DFT results

Compound, Space group, Case, Functional, Remark, Electron work function [eV]
cubic Rb3Bi, Fm-3m, "(110) surface, 12.6 Å film", r²SCAN+SOC, doubtful, 2.24
RhPt2Bi4, C2/m, "(001) surface, 12.1 Å film", MS1, -, 4.23
Mo1 Pd1 Ti2 (1 1 0) surface, #225, thickness t = 4.4 Å, hybrid DFT (HSE06), -, 4.27
Y3PTe2, P-3m1, "(10-10) surface, 14.3 Å film", DFT (r2SCAN), -, 3.44
Au1 Ca4 Pt1, -, "(101) surface slab, ~12 Å slab cut parallel to {111} of the cubic parent structure, with Mg occupying the outermost Ca sites", DFT (r2SCAN), -, 3.78
Hf3 S4 Te2, #12, "2D sheet, N = 2 layers", r²SCAN+D3(BJ), -, 5.06
Al1 Ir4 (1 0 0) surface, #87, thickness t = 9.0 Å, optPBE-vdW, -, 5.07
Ge2 Ni1 Ru1 Ti2 (1 0 0) surface, #31, thickness t = 7.6 Å, HSE03, -, 4.49
Ca1 Te3 Y2 (0 1 0) surface, #71, thickness t = 12.2 Å, mBEEF, -, 2.90
Au1 In2 La3 Mg1 Pt2 (0 1 0) surface, #38, thickness t = 13.2 Å, EV93, -, 2.34
BaPdNiGa, R3m, "(11-20) surface, 8.6 Å film", DFT-PBEsol, -, 3.14
Fe2 Pd1 Ti3, -, "(110) surface slab, slab thickness of about 8 Å, indexed in the ordered cell, Fe atoms nearest the surface replaced with Ru", hybrid DFT (HSE06), -, 4.59
Au2 In3 Pt1 Y3 (10-10) surface, #189, thickness t = 19.9 Å, r²SCAN+SOC, -, 3.53
Mo1 Ru1 V1 W1 (1 1 0) surface, #216, thickness t = 8.7 Å, DFT (r2SCAN), -, 4.80
Bi2 Hg1 Sn2 (1 0 0) surface, #127, thickness t = 4.3 Å, DFT-PBEsol, -, 3.98
Cu1 Mg1 Ni1 Y1 (1 1 0) surface, #216, thickness t = 11.4 Å, WC, -, 3.27